## HfSnO₃ [R-3], -1.5% (0001) biaxial strain
rev-vdW-DF2 results
mean atomic volume: 17.0 Å^3/atom